DFT results

Crystal & Space group & Case & Functional & Remark & Result \\
\hline
HKS & P21/m & under biaxial strain of +2.4% in the (001) plane & r²SCAN & - & static relative permittivity 6.3 \\
GaIrRuV & F-43m & at 4.5 GPa & HSE06 & without LO-TO splitting & highest optical phonon frequency at Γ 245 1/cm \\
MoN2 & P-6m2 & under biaxial strain of +2.25% in the (0001) plane & r²SCAN & - & lattice constant a 2.975 Å; c lattice constant 3.849 Å; volumetric mass density 6.977 g cm⁻³; average nearest-neighbor distance 1.637 Å; d_min(N–first shell) 1.400 Å; longest N–neighbour distance in the first coordination sphere 1.400 Å \\
Pb2TiNbO6 & P4/mmm & +2% biaxial strain in the (001) plane, other dimensions held & HSE06 & - & calculated band gap 0.00 eV \\